Calculations on ZnBeSeTe (P3m1, trigonal) (under 1 GPa pressure) with r²SCAN yield a calculated E_gap of 1.88 eV.
Calculations on ordered Hg0.5Zn0.5O (C222, orthorhombic) with GGA-PBEsol yield a calculated E_gap of 0.00 eV.
With rev-vdW-DF2, we obtain for Zn3IrSc4 (P4/mmm, tetragonal) a calculated E_gap of 0.00 eV.
Calculations on RhNaS2 (R-3m, rhombohedral) with r2SCANh yield a calculated E_gap of 1.90 eV.
With HISS, we obtain for InNa2CsCl6 (R3, rhombohedral) a calculated E_gap of 5.87 eV.
Calculations on C3H12GaN (R3m, rhombohedral) with DD-r2SCANH yield a calculated E_gap of 9.02 eV.
Calculations on SnMg2GeP4 (I-4, tetragonal) with GGA-PBEsol yield a calculated E_gap of 1.48 eV.
With LDA, we obtain for BaLaNO (R3m) a calculated E_gap of 0.91 eV.